Computed values

superlattice built from repeated rutile TiO2/ZrO2 (001) bilayers, 1 and 3 cation planes in turn, stress-free, space group Cmmm, the ideal rutile cell's axes a ≤ b
functional: DFT (PBEsol)
remark: the same calculation in PBEsol on the r2SCAN+rVV10 structure missed its lab check
ε∞,aa: 5.49
high-frequency dielectric constant along b: 5.49
high-frequency dielectric constant along c: 6.21

layered Ruddlesden-Popper perovskite Sr3Ti2O7, (001) film at -3% biaxial strain, space group Ccce, the ideal Ruddlesden-Popper cell's axes a ≤ b
functional: PBEsol on r²SCAN+rVV10 geometries
remark: this method missed its lab check
ε∞,aa: 5.63
high-frequency dielectric constant along b: 5.63
high-frequency dielectric constant along c: 5.19

Ca-doped BaZrO3 perovskite (4 Ca replacing Ba per 8 f.u.), one stress-free SQS supercell, Pm symmetry, apc ≤ bpc ≤ cpc
functional: DFT-LDA
remark: the same calculation in PBEsol on the r2SCAN+rVV10 structure missed its lab check
ε∞,aa: 4.84
high-frequency dielectric constant along b: 4.80
high-frequency dielectric constant along c: 4.84

perovskite SrZrO3, (111) film at -2% biaxial strain, space group P21/c, pseudocubic axes a ≤ b ≤ c
functional: DFT (PBEsol)
remark: the same calculation in PBEsol on the r2SCAN+rVV10 structure missed its lab check
ε∞,aa: 4.65
high-frequency dielectric constant along b: 4.68
high-frequency dielectric constant along c: 4.68

anatase cell of 8 TiO2 units with 2 Y and 1 Mo occupying Ti positions, minimum-energy configuration among those examined, symmetry P1, at zero applied stress, ideal anatase axes ordered a ≤ b
functional: DFT-LDA
remark: the same calculation in PBEsol on the r2SCAN+rVV10 structure missed its lab check; the anatase cell is partly reconstructed
ε∞,aa: 5.61
high-frequency dielectric constant along b: 6.01
high-frequency dielectric constant along c: 5.20

anatase cell of 8 TiO2 units with 2 Ga and 1 W occupying Ti positions, most stable of the configurations considered, cell and ions relaxed without stress, Cm (No. 8), a ≤ b along the ideal anatase axes
functional: DFT (PBEsol)
remark: the same calculation in PBEsol on the r2SCAN+rVV10 structure missed its lab check
ε∞,aa: 5.99
high-frequency dielectric constant along b: 5.91
high-frequency dielectric constant along c: 5.65

anatase-phase TiO2 with 2 Al substituted for Ti and 1 O atom removed in a cell of 8 formula units, one quasirandom arrangement, vanishing stress tensor, sp. gr. P-1, ideal anatase crystal axes labeled so that a ≤ b
functional: DFT-LDA
remark: the same calculation in PBEsol on the r2SCAN+rVV10 structure missed its lab check; the anatase cell is partly reconstructed; its symmetry isn't settled
ε∞,aa: 5.53
high-frequency dielectric constant along b: 5.60
high-frequency dielectric constant along c: 5.64

rutile TiO2 with 2 Sc for Ti and 1 O vacancy in 8 formula units, lowest arrangement found, (110) film clamped to the lattice of IrO2, space group Imm2, the ideal rutile cell's axes a ≤ b
functional: PBEsol on r²SCAN+rVV10 geometries
remark: this method missed its lab check; for one orientation of the dopants
ε∞,aa: 5.74
high-frequency dielectric constant along b: 5.74
high-frequency dielectric constant along c: 6.31

LaScO3 perovskite, biaxially strained (001) film, ε = +1%, space group P21/m, pseudo-cubic frame with a ≤ b
functional: DFT-LDA
remark: the same calculation in PBEsol on the r2SCAN+rVV10 structure missed its lab check
ε∞,aa: 5.14
high-frequency dielectric constant along b: 4.98
high-frequency dielectric constant along c: 5.14

r-TiO2 (rutile phase), (110) film strained 25% of the way to the lattice of RhO2, space group Ima2, the ideal rutile cell's axes a ≤ b
functional: PBEsol on r²SCAN+rVV10 geometries
remark: this method missed its lab check; its symmetry isn't settled
ε∞,aa: 7.51
high-frequency dielectric constant along b: 7.51
high-frequency dielectric constant along c: 8.86

rock-salt MgO with 8 Be for Mg in 16 formula units, lowest arrangement found, stress-free, space group P1, pseudocubic axes a ≤ b ≤ c
functional: PBEsol on r²SCAN+rVV10 geometries
remark: this method missed its lab check; the rock-salt cell is probably only metastable; the rock-salt cell is far from its ideal form
ε∞,aa: 3.06
high-frequency dielectric constant along b: 3.03
high-frequency dielectric constant along c: 3.05

r-TiO2 (rutile phase), (101) film strained 25% of the way to the lattice of MoO2, space group P21/c, the ideal rutile cell's axes
functional: DFT-LDA
remark: the same calculation in PBEsol on the r2SCAN+rVV10 structure missed its lab check
ε∞,aa: 7.32
high-frequency dielectric constant along b: 7.42
high-frequency dielectric constant along c: 8.94

TiO2 anatase, (001) film strained 50% of the way to the lattice of LaNiO3, space group I41/amd, the ideal anatase cell's axes a ≤ b
functional: PBEsol on r²SCAN+rVV10 geometries
remark: this method missed its lab check
ε∞,aa: 6.88
high-frequency dielectric constant along b: 6.88
high-frequency dielectric constant along c: 6.32

SrHfO3 perovskite, (111) film at 0% biaxial strain, space group Pnma, pseudocubic axes a ≤ b ≤ c
functional: DFT (PBEsol)
remark: the same calculation in PBEsol on the r2SCAN+rVV10 structure missed its lab check
ε∞,aa: 4.42
high-frequency dielectric constant along b: 4.45
high-frequency dielectric constant along c: 4.45

anatase-type TiO2 containing 1 interstitial H and 1 O-site N for every 8 formula units, most stable of the configurations considered, cell and ions relaxed without stress, Cm (No. 8), a ≤ b along the ideal anatase axes
functional: DFT (PBEsol)
remark: the same calculation in PBEsol on the r2SCAN+rVV10 structure missed its lab check
ε∞,aa: 6.95
high-frequency dielectric constant along b: 7.11
high-frequency dielectric constant along c: 6.33

anatase TiO2, (112) film at +2% biaxial strain, space group C2/c, the ideal anatase cell's axes a ≤ b
functional: DFT (PBEsol)
remark: the same calculation in PBEsol on the r2SCAN+rVV10 structure missed its lab check
ε∞,aa: 6.87
high-frequency dielectric constant along b: 6.87
high-frequency dielectric constant along c: 6.34